TM gives a neutral Pb-site vacancy (VPb) in thallium lead hafnium selenide (Tl2PbHfSe4) [C2/c, no. 15] (32-atom supercell) a calculated width of the largest electronic gap close to EF of 0.710 eV and a calculated E_gap (HOMO-LUMO) of 0.000 eV.
HISS predicts that the (001) facet of La4RhIn intermetallic [C2/c, no. 15] (slab thickness = 11.2 Å) has a calculated band-gap energy of 0.0 eV.
DFT-HSE06 gives a Ga3AlPSb3(11-20) slab [P3m1, no. 156] (slab thickness = 6.3 Å) a calculated band-gap energy of 1.0 eV.
DFT-HSE06 predicts that a neutral Na vacancy (site 1 of 2) in Na2TlSbI6 [R3] (30-atom cell) has a calculated width of the largest electronic gap close to EF of 1.926 eV and a calculated E_gap (HOMO-LUMO) of 0.000 eV.
HISS+SOC predicts that a (100) film of ScAuAg (about 9 Å thick) has an electron work function of 3.9 eV.
r²SCAN+rVV10 gives the (10-10) facet of calcium copper silicide (CaCu2Si) [P6_3/mmc, no. 194] (slab thickness = 7.0 Å) (remark: doubtful) a mean density of states in a window of roughly ±0.2 eV centred on EF of 0.239 states/eV per atom.
DFT-PBEsol gives a neutral Sr-site vacancy (VSr) (14-fold site) in strontium gallium antimonide (Sr5Ga2Sb) [Fmmm, no. 69] (32-atom supercell) a mean density of states in a window of roughly ±0.4 eV centred on EF of 0.832 states/eV per atom.
DFT-r2SCAN gives the (110) surface of Rb3BAs2 [C2/c] (6.5 Å film) an E_surf of 0.2 J/m^2.